First-principles data

Q: What does PET-OMAD-S (machine-learned potential) give for HfTi<sub>2</sub>MoC<sub>2</sub>N<sub>2</sub> (space group #5)?
A: The formation energy referenced to the Imm2 phases of Ti<sub>3</sub>MoC<sub>2</sub>N<sub>2</sub> and Hf<sub>3</sub>MoC<sub>2</sub>N<sub>2</sub> is 22.78 meV atom⁻¹.